Computed values

- Ru_Al at the 35.4° Σ27 (1 -4 1)/(-11 -4 5) asymmetric GB in RuAl (CsCl structure), antisite coverage 1.77 atoms/nm², most stable arrangement identified: LAK + Landauer transport (remark: the same calculation in r2SCAN missed its lab check on pure metals' clean boundaries; includes any change in the boundary's own structure; without spin, though a magnetic state lies lower) ΔRA relative to the clean boundary 0.24 fΩ m²
- Ag at the Σ17 (410)[001] symmetric tilt grain boundary in fcc Cu, substitutional (Cu replaced), solute loading 3.79 atoms per nm²: r²SCAN + Landauer transport (remark: this method missed its lab check on pure metals' clean boundaries; may not be converged) ΔRA relative to the clean boundary 0.030 fΩ m², AR 0.159 fΩ m², R̄ 15.3 %, Landauer conductance per unit cross-sectional area 0.9614 ×10¹⁵ S/m²
- P at the (20-21)[1-210] symmetric tilt grain boundary in hcp Ru, substituting for Ru, 4.18 solute atoms per nm²: r²SCAN + Landauer transport (remark: this method missed its lab check on pure metals' clean boundaries; may not be converged) ΔRA relative to the clean boundary 0.23 fΩ m², AR 0.696 fΩ m², R̄ 51.1 %, Landauer conductance per unit cross-sectional area 0.7343 ×10¹⁵ S/m²
- Al at the Σ5 (310)[001] symmetric tilt grain boundary in fcc Ir, substituting for Ir, 1.07 solute atoms per nm²: LAK + Landauer transport (remark: the same calculation in r2SCAN missed its lab check on pure metals' clean boundaries; may not be converged) ΔRA relative to the clean boundary 0.052 fΩ m², AR 0.872 fΩ m², R̄ 63.7 %, Landauer conductance per unit cross-sectional area 0.7306 ×10¹⁵ S/m²
- interstitial O at the asymmetric 40.5° grain boundary (5 -14 3)/(-5 -13 6) (Σ23) in bcc Mo, site ranked 82 of 86 from the most stable by a learned potential, 0.66 solute atoms per nm²: LAK + Landauer transport (remark: the same calculation in r2SCAN missed its lab check on pure metals' clean boundaries) ΔRA relative to the clean boundary 0.093 fΩ m², AR 1.07 fΩ m², mean electron reflection probability for incidence from the (5 -14 3) grain 56.0 %, mean electron reflection probability for incidence from the (-5 -13 6) grain 55.2 %, Landauer conductance per unit cross-sectional area 0.5204 ×10¹⁵ S/m²
- Ni substituting for Al at the Σ3 (111)[1-10] symmetric tilt grain boundary in CsCl-type NiAl, 7.04 solute atoms per nm²: PBEsol + Landauer transport (remark: the same calculation in r2SCAN missed its lab check on pure metals' clean boundaries; may not be converged) ΔRA relative to the clean boundary 0.543 fΩ m², AR 1.22 fΩ m², R̄ 57.0 %, Landauer conductance per unit cross-sectional area 0.4661 ×10¹⁵ S/m²
- Ag at the Σ5 (310)[001] symmetric tilt grain boundary in fcc Rh, substituting for Rh, 4.38 solute atoms per nm²: r²SCAN + Landauer transport (remark: this method missed its lab check on pure metals' clean boundaries; the solute changed the boundary's structure; may not be converged) ΔRA relative to the clean boundary 0.067 fΩ m², AR 0.592 fΩ m², R̄ 58.4 %, Landauer conductance per unit cross-sectional area 0.9858 ×10¹⁵ S/m²